Calculations on Ni_5 on clean RuO2(110) (best structure from the search, no reaction with the substrate) with GGA-PBEsol (remark: the same calculation in r2SCAN+rVV10 missed its lab check; rests on an intact structure that is metastable against reacting with the surface; the slab's magnetism may be an artefact) yield a dissociation energy into adsorbed 3-atom and 2-atom clusters of 1.63 eV.